DFT results

Calculations on Ta2Pd9Al [No. 123] with r2SCAN yield a states at the Fermi level per eV per atom of its element (Ta 5d) of 1.81, a states at the Fermi level per eV per atom of its element (Pd 4d) of 0.25 and a states at the Fermi level per eV per atom of its element (Al 3p) of 0.73.
With r2SCAN, we obtain for La2FeRu2 [Immm] a states at the Fermi level per eV per atom of its element (La 5d) of 0.37, a states at the Fermi level per eV per atom of its element (La 4f) of 0.040, a states at the Fermi level per eV per atom of its element (Fe 3d) of 0.33 and a states at the Fermi level per eV per atom of its element (Ru 4d) of 0.39.
With r2SCAN, we obtain for Sc5PdAg4 [No. 123] a states at the Fermi level per eV per atom of its element (Sc 3d) of 0.85, a states at the Fermi level per eV per atom of its element (Pd 4d) of 0.17 and a states at the Fermi level per eV per atom of its element (Ag 4d) of 0.063.
With r2SCAN, we obtain for Y2Pd4CuSb3 [No. 115] a states at the Fermi level per eV per atom of its element (Y 4d) of 0.75, a states at the Fermi level per eV per atom of its element (Pd 4d) of 0.26, a states at the Fermi level per eV per atom of its element (Cu 3d) of 0.13, a states at the Fermi level per eV per atom of its element (Sb 5s) of 0.030 and a states at the Fermi level per eV per atom of its element (Sb 5p) of 0.37.
With r2SCAN+rVV10, we obtain for Sr2Sn3Bi3 [No. 189] a states at the Fermi level per eV per atom of its element (Sr 4d) of 0.24, a states at the Fermi level per eV per atom of its element (Sn 5s) of 0.12, a states at the Fermi level per eV per atom of its element (Sn 5p) of 0.091, a states at the Fermi level per eV per atom of its element (Bi 6s) of 0.011 and a states at the Fermi level per eV per atom of its element (Bi 6p) of 0.58.
With r2SCAN, we obtain for quaternary Heusler MnCoNiSn a states at the Fermi level per eV per atom of its element (Mn 3d) of 0.14, a states at the Fermi level per eV per atom of its element (Co 3d) of 0.12, a states at the Fermi level per eV per atom of its element (Ni 3d) of 0.25, a states at the Fermi level per eV per atom of its element (Sn 5s) of 0.034 and a states at the Fermi level per eV per atom of its element (Sn 5p) of 0.20.
With r2SCAN+rVV10, we obtain for Tl2MnNpTe4 [No. 10] a states at the Fermi level per eV per atom of its element (Tl 6s) of 0.017, a states at the Fermi level per eV per atom of its element (Tl 6p) of 0.015, a states at the Fermi level per eV per atom of its element (Mn 3d) of 0.044, a states at the Fermi level per eV per atom of its element (Np 6d) of 0.034, a states at the Fermi level per eV per atom of its element (Np 5f) of 0.65 and a states at the Fermi level per eV per atom of its element (Te 5s) of 0.002.
With r2SCAN, we obtain for V6FeAl [No. 200] a states at the Fermi level per eV per atom of its element (V 3d) of 0.66, a states at the Fermi level per eV per atom of its element (Fe 3d) of 0.35 and a states at the Fermi level per eV per atom of its element (Al 3p) of 0.094.
With r2SCAN, we obtain for Ca3Mg2Al7 [No. 166] a states at the Fermi level per eV per atom of its element (Ca 3d) of 0.42 and a states at the Fermi level per eV per atom of its element (Al 3p) of 0.34.
With r2SCAN, we obtain for CoAl5 [No. 51] a states at the Fermi level per eV per atom of its element (Co 3d) of 0.37 and a states at the Fermi level per eV per atom of its element (Al 3p) of 0.19.
With r2SCAN, we obtain for LiSi [I41/a] a states at the Fermi level per eV per atom of its element (Si 3p) of 0.008.
With r2SCAN, we obtain for SrIrSn [No. 12] a states at the Fermi level per eV per atom of its element (Sr 4d) of 0.15, a states at the Fermi level per eV per atom of its element (Ir 5d) of 0.53, a states at the Fermi level per eV per atom of its element (Sn 5s) of 0.017 and a states at the Fermi level per eV per atom of its element (Sn 5p) of 0.29.
With r2SCAN, we obtain for Y5ScIn6 [No. 71] a states at the Fermi level per eV per atom of its element (Y 4d) of 0.69, a states at the Fermi level per eV per atom of its element (Sc 3d) of 0.83, a states at the Fermi level per eV per atom of its element (In 5s) of 0.055 and a states at the Fermi level per eV per atom of its element (In 5p) of 0.19.
With r2SCAN, we obtain for BaAl2Si2 [No. 63] a states at the Fermi level per eV per atom of its element (Ba 5d) of 0.14, a states at the Fermi level per eV per atom of its element (Al 3p) of 0.13 and a states at the Fermi level per eV per atom of its element (Si 3p) of 0.11.
Calculations on Ag3Zn2Ga4 [P3m1] with r2SCAN yield a states at the Fermi level per eV per atom of its element (Ag 4d) of 0.044, a states at the Fermi level per eV per atom of its element (Zn 3d) of 0.006, a states at the Fermi level per eV per atom of its element (Ga 4s) of 0.11 and a states at the Fermi level per eV per atom of its element (Ga 4p) of 0.25.
Calculations on Y3CuGa2Al3 [No. 189] with r2SCAN yield a states at the Fermi level per eV per atom of its element (Y 4d) of 0.64, a states at the Fermi level per eV per atom of its element (Cu 3d) of 0.18, a states at the Fermi level per eV per atom of its element (Ga 4s) of 0.064, a states at the Fermi level per eV per atom of its element (Ga 4p) of 0.31 and a states at the Fermi level per eV per atom of its element (Al 3p) of 0.29.
With r2SCAN, we obtain for MgZr3 [No. 123] a states at the Fermi level per eV per atom of its element (Zr 4d) of 0.97.
With r2SCAN+rVV10, we obtain for Ag2SiTe3 [No. 44] a states at the Fermi level per eV per atom of its element (Ag 4d) of 0.039, a states at the Fermi level per eV per atom of its element (Si 3p) of 0.11, a states at the Fermi level per eV per atom of its element (Te 5s) of 0.009 and a states at the Fermi level per eV per atom of its element (Te 5p) of 0.15.
With r2SCAN, we obtain for ZrAl8C7 [No. 166] a states at the Fermi level per eV per atom of its element (Zr 4d) of 0.098, a states at the Fermi level per eV per atom of its element (Al 3p) of 0.005 and a states at the Fermi level per eV per atom of its element (C 2p) of 0.11.
With r2SCAN, we obtain for Ce3Rh4Si4 [Immm] a states at the Fermi level per eV per atom of its element (Ce 5d) of 0.51, a states at the Fermi level per eV per atom of its element (Ce 4f) of 2.20, a states at the Fermi level per eV per atom of its element (Rh 4d) of 0.31 and a states at the Fermi level per eV per atom of its element (Si 3p) of 0.33.
With r2SCAN, we obtain for NiIrGa [No. 8] a states at the Fermi level per eV per atom of its element (Ni 3d) of 0.69, a states at the Fermi level per eV per atom of its element (Ir 5d) of 0.57, a states at the Fermi level per eV per atom of its element (Ga 4s) of 0.027 and a states at the Fermi level per eV per atom of its element (Ga 4p) of 0.11.
With r2SCAN, we obtain for Sc3Rh5Si2 [P4/mbm] a states at the Fermi level per eV per atom of its element (Sc 3d) of 0.26, a states at the Fermi level per eV per atom of its element (Rh 4d) of 0.19 and a states at the Fermi level per eV per atom of its element (Si 3p) of 0.12.
Calculations on La2InBi [Cmcm] with r2SCAN+rVV10 yield a states at the Fermi level per eV per atom of its element (La 5d) of 0.62, a states at the Fermi level per eV per atom of its element (La 4f) of 0.037, a states at the Fermi level per eV per atom of its element (In 5s) of 0.004, a states at the Fermi level per eV per atom of its element (In 5p) of 0.23, a states at the Fermi level per eV per atom of its element (Bi 6s) of 0.001 and a states at the Fermi level per eV per atom of its element (Bi 6p) of 0.053.
With r2SCAN, we obtain for MnFe2Sn3 [No. 65] a states at the Fermi level per eV per atom of its element (Mn 3d) of 0.60, a states at the Fermi level per eV per atom of its element (Fe 3d) of 0.88, a states at the Fermi level per eV per atom of its element (Sn 5s) of 0.070 and a states at the Fermi level per eV per atom of its element (Sn 5p) of 0.31.